{"compound": "(1 0 0) ordered Ba0.5Ca0.5Ga2O4 surface", "space_group": "Imm2, #44", "system": "BaCaO2-terminated, with O beneath, from the bulk band edges", "method": "HSE06", "electron affinity [eV]": 1.59}
{"compound": "Cu2(PO4)F", "space_group": "C2/c", "system": "F and O on each other's sites, charge: 0", "method": "r2SCAN", "formation energy of a close antisite pair [eV]": 1.44}
{"compound": "BaYCuSe3", "space_group": "Cmcm", "system": "(010) surface, ending in Ba over 2 Se, from the bulk band edges", "method": "HSE06", "E_vac − E_VBM [eV]": 2.91}
{"compound": "BiSiSe3", "space_group": "R-3, #148", "system": "antimony-for-selenium substitution (Sb_{Se}), in the growth limit that most favours this defect", "method": "r²SCAN+rVV10 with HSE06 band edges", "remark": "further charges may be stable", "formation energy E_f of the defect with charge +1 for a Fermi level at the top of the valence band [eV]": 0.92, "formation energy E_f of the defect with charge -1 for a Fermi level at the top of the valence band [eV]": 1.01}
{"compound": "SrPt2ZnAl", "space_group": "I-4m2", "system": "neutral Sr vacancy, Sr-rich", "method": "r2SCAN", "unrelaxed formation energy E_f [eV]": 3.84, "change in total magnetization [μB]": 0.0}
{"compound": "Y2Mn2O7", "space_group": "Fd-3m", "system": "O migration by the vacancy mechanism, charge: -2, path: the easiest", "method": "r²SCAN+U on a learned potential's paths", "migration energy [eV]": 0.96}
{"compound": "SmBO3", "space_group": "P-1", "system": "Mg on Sm's site, site 2i at 0.06 0.35 0.27", "method": "r²SCAN with HSE06 band edges", "remark": "further charges may be stable", "zero-phonon line for electron capture in charge state 0 [eV]": 5.36, "relaxation energy for electron capture in charge state 0 [eV]": 1.36, "mean phonon energy ħω for electron capture at q = 0 [meV]": 81, "lower bound on the HR factor for electron capture at charge 0": 16.8, "classical barrier for nonradiative electron capture in the 0 charge state [eV]": 2.93, "PL band maximum ħω_max for radiative capture of a CBM electron in charge state 0 [eV]": 3.99}
{"compound": "HfSiO4", "space_group": "I41/amd, #141", "system": "complex of a hydrogen interstitial and a hafnium-site vacancy (H_{i}–V_{Hf})", "method": "r2SCAN", "metastable trap level Et − Ev (0/-1) [eV]": 0.45, "metastable trap level Et − Ev (-1/-2) [eV]": 0.94, "metastable trap level Et − Ev (-2/-3) [eV]": 0.99}
{"compound": "ordered HgGeAs0.5P1.5", "space_group": "C2, #5", "system": "vanadium-for-germanium substitution, in the growth limit that most favours this defect", "method": "r²SCAN with HSE06 band edges", "formation energy E_f of the defect with charge +1 for a Fermi level at the top of the valence band [eV]": 1.85, "formation energy E_f of the defect with charge 0 for a Fermi level at the top of the valence band [eV]": 1.80, "formation energy E_f of the defect with charge -1 for a Fermi level at the top of the valence band [eV]": 2.26, "formation energy E_f of the defect with charge -2 for a Fermi level at the top of the valence band [eV]": 3.71}
{"compound": "Sr2MgTeO6", "space_group": "C2/m, #12", "system": "strontium antisite on the magnesium site (Sr_{Mg})", "method": "r²SCAN with HSE06 band edges", "number of unpaired electrons per defect of charge +1": 1, "number of unpaired electrons per defect of charge 0": 0.00}
{"compound": "AgHg2O2(NO3)", "space_group": "Pnma, #62", "method": "r²SCAN+rVV10", "monolayer electron affinity [eV]": 4.05, "layer thickness between outermost atomic planes [angstrom]": 1.52, "interlayer spacing in the crystal [angstrom]": 3.02, "shortest interatomic distance between layers [angstrom]": 2.70}
{"compound": "MgAl2Se4", "space_group": "R-3m, #166", "system": "lithium-for-magnesium substitution (Li_{Mg}), in the growth limit that most favours this defect", "method": "r²SCAN+rVV10 with HSE06 band edges", "remark": "further charges may be stable", "formation energy E_f of the defect with charge 0 for a Fermi level at the top of the valence band [eV]": 1.06, "formation energy E_f of the defect with charge -1 for a Fermi level at the top of the valence band [eV]": 1.70}
{"compound": "CdSe", "space_group": "P63mc, #186", "system": "silver-for-cadmium substitution (Ag_{Cd}), Wyckoff position 2b at (1/3, 2/3, 0.25)", "method": "HSE06", "remark": "further charges may be stable", "trap level Et − Ev (0/-1) [eV]": 0.47, "trap depth Ec − Et (0/-1) [eV]": 1.08}
{"compound": "(1 1 1) NaAg2 surface", "space_group": "Fd-3m, #227", "system": "Ag-terminated, with Na beneath and, on the other side, Na-terminated, with 3 Ag beneath", "method": "r2SCAN", "mean surface energy γ [J m-2]": 0.69, "mean surface stress (fxx + fyy)/2 (tension positive) [N/m]": 0.7}
{"compound": "SiSb", "space_group": "C2/m, #12", "method": "r²SCAN+rVV10", "E_exfol [meV Å⁻²]": 16.7, "exfoliation energy per atom [meV/atom]": 64, "depth of the monolayer valence band maximum below the vacuum level [eV]": 5.35}
{"compound": "(0 0 1) C12H8MnN4S2 surface", "space_group": "C2/c, #15", "system": "S-terminated, with C and H beneath", "method": "r²SCAN+rVV10", "surface formation energy [J m-2]": 0.19}
{"compound": "alpha-Al2O3", "space_group": "R-3c, #167", "system": "complex of a hafnium-for-aluminum substitution and a fluorine-for-oxygen substitution (Hf_{Al}–F_{O})", "method": "HSE06", "remark": "some electrons of F_O–Hf_Al(-4) may be the host's own", "μ_spin(q = -4) [μB]": 0}
{"compound": "La2Zr2O7 pyrochlore", "system": "oxygen-site vacancy (V_{O}), 48f site at (0.42, 0.12, 0.12), most favorable growth conditions for the defect", "method": "r²SCAN with HSE06 band edges", "remark": "further charges may be stable", "defect formation energy E^f for a mid-gap Fermi level [eV]": -1.63}
{"compound": "(1 0 0) ZrHg3 surface", "space_group": "Pm-3m, #221", "system": "terminated by a half layer of Hg, with ZrHg beneath", "method": "r2SCAN", "WF [eV]": 4.19}
{"compound": "Sm(IO3)3", "space_group": "P21/c, #14", "system": "sulfur-for-oxygen substitution (S_{O}), 4e (0.36, 0.66, 0.05)", "method": "r²SCAN with HSE06 band edges", "remark": "further charges may be stable; 4f levels left out", "trap level Et − Ev (+4/+3) [eV]": 0.88, "trap depth Ec − Et (+4/+3) [eV]": 4.12, "trap level Et − Ev (+3/+2) [eV]": 1.52, "trap depth Ec − Et (+3/+2) [eV]": 3.47, "trap level Et − Ev (+2/+1) [eV]": 1.78, "trap depth Ec − Et (+2/+1) [eV]": 3.21}
{"compound": "(1 0 1) Ca4YS5 surface", "space_group": "I4/mmm, #139", "system": "terminated by a half layer of Ca, with S, Ca, S, Ca, S and Ca beneath", "method": "r2SCAN", "WF [eV]": 2.78}
{"compound": "(0001) Ti3O surface", "space_group": "P-31c, #163", "system": "terminated by a half layer of O, with 3 Ti beneath", "method": "r2SCAN", "mean surface energy γ [J m-2]": 1.97, "mean surface stress (fxx + fyy)/2 (tension positive) [N/m]": 0.4}
{"compound": "ZnCr2SnO6", "space_group": "R3", "system": "(11-20) surface, ending in O over O, O and ZnCr2Sn, from the bulk band edges", "method": "HSE06", "E_vac − E_VBM [eV]": 7.65}
{"compound": "Ag2TeBr6", "space_group": "R-3, #148", "method": "r²SCAN+rVV10", "formation energy from the elements [eV atom⁻¹]": -0.41}
{"compound": "CdZn3Te4", "space_group": "P-43m", "system": "(210) surface, ending in half a plane of CdZn over Te, from the bulk band edges", "method": "HSE06", "electron affinity [eV]": 3.62}
{"compound": "(0 1 1) ordered Ga0.75Al0.25N surface", "space_group": "Pm, #6", "system": "GaAlN2-terminated, with Ga2N2 beneath, from the bulk band edges", "method": "HSE06", "electron affinity [eV]": 2.71}
{"compound": "(0 0 1) RhIr5B4 surface", "space_group": "C2/m, #12", "system": "terminated by a half layer of Ir, with Ir and B beneath", "method": "r2SCAN", "half the trace of the surface stress tensor (tensile positive) [N/m]": 3.0}
{"compound": "Ca0.25Sr0.75MoO4", "space_group": "I41/a, #88", "system": "substitutionally disordered alloy", "method": "r2SCAN", "formation energy from the elements [eV atom⁻¹]": -2.76}
{"compound": "Bi12SnO20", "space_group": "I23, #197", "system": "chlorine-for-oxygen substitution (Cl_{O}), Wyckoff 8c, x = 0.19, y = 0.19, z = 0.19, in the chemical potential limit that most favors the defect", "method": "r²SCAN with HSE06 band edges", "formation energy E_f of the defect with charge +1 for a Fermi level at the top of the valence band [eV]": -0.81, "formation energy E_f of the defect with charge -1 for a Fermi level at the top of the valence band [eV]": 5.32}
{"compound": "δ′-SrSiO3", "space_group": "P21/c", "system": "La on Sr's site, site 4e at 0.26 0.59 0.34", "method": "r²SCAN with HSE06 band edges", "remark": "further charges may be stable", "number of unpaired electrons per defect of charge +1": 0.00, "number of unpaired electrons per defect of charge 0": 1}
{"compound": "RbZn4(BO3)3", "space_group": "P2/c, #13", "system": "dysprosium-for-zinc substitution (Dy_{Zn}), Wyckoff position 4g (0.21, 0.33, 0.56), chemical potential limit giving the lowest defect formation energy", "method": "r²SCAN with HSE06 band edges", "defect formation energy E^f for a mid-gap Fermi level [eV]": 0.95}
{"compound": "Sb4As2Se3", "space_group": "C2/m", "system": "As vacancy, in the growth that favours it most", "method": "r²SCAN+rVV10 with HSE06 band edges", "remark": "further charges may be stable", "formation energy E_f of the defect with charge +3 for a Fermi level at the top of the valence band [eV]": 1.12, "formation energy E_f of the defect with charge +1 for a Fermi level at the top of the valence band [eV]": 0.85, "formation energy E_f of the defect with charge 0 for a Fermi level at the top of the valence band [eV]": 0.92}